1. KSrFe₄As₄ (potassium strontium iron arsenide) (No. 12), ε_[001] = +1%, uniaxial: DFT (PBEsol) b 3.848 Å, c-axis lattice parameter 7.746 Å, mass density 5.955 g cm⁻³, mean NN distance 2.486 Å, shortest K nearest-neighbour distance 3.266 Å, longest K bond length in the first coordination shell 3.873 Å
2. KLaHf₂O₆ (potassium lanthanum hafnium oxide) (No. 38): revPBE computed bandgap 3.6 eV